crystal  functional  shortest Ru(adsorbate)–Ru(surface) bond length [Å]  shortest interfacial C–Ru bond, adsorbate C to surface Ru [Å]  shortest interfacial N–Ru bond, adsorbate N to surface Ru [Å]  longest carbon-nitrogen bond length in the adsorbate [Å]  intramolecular C–C bond length of the adsorbed species [Å]  r(Ru–N) within the adsorbate [Å]
adsorbed Ru(CH$_{3}$NC(CH$_{3}$)NCH$_{2}$) on Ru(10$\bar{1}$5)  rev-vdW-DF2  2.47  2.13  2.05  1.46  1.50  2.00